DFT results

DFT-PBEsol gives trigonal Cl1 O6 Pt1 Rb1 (P312, no. 149) (ε = +1% along [0001], all other strain components zero) a lowest zone-center optical phonon frequency (negative if imaginary) of 61.84 1/cm, an average ε$_{∞}$ of 4.965, a n$_{avg}$ (long-wavelength limit, mean over directions) of 2.228 and a double refraction (n$_{e}$ − n$_{o}$) of -0.852.
DFT-PBEsol gives Rb3TlCl4 (I4/mmm) a formation energy of -1.74 eV per atom.